Crystal & Symmetry & Theory & Remark & Result \\
\hline
ZrO2: monoclinic ZrO2 with 1 Cl, 1 Nb and 1 O added, and 1 Zr removed, structure dcb401 & - & DFT (r2SCAN) & - & energy from the start -0.05 eV \\
tetragonal tantalum oxyphosphate & - & DFT (r2SCAN) & - & mean surface energy of the equilibrium shape 1.05 J/m²; share of the equilibrium shape on its main form of face 51 %; flatness of the equilibrium shape 2.25; elongation of the equilibrium shape 1; sphericity of the equilibrium shape 0.79; formation energy of a 5 nm particle -2.674 eV per atom \\
Ga dissolved in Cu at 550°C under +0.4 GPa & - & PBEsol barriers and modes in the five-frequency model & positive pressure is hydrostatic tension & log10 of the solute's D in cm²/s -13.93 \\
CuSbSr (10$\bar{1}$2) & P6$_{3}$/mmc & r2SCAN+rVV10 & - & surface energy 0.89 J/m² \\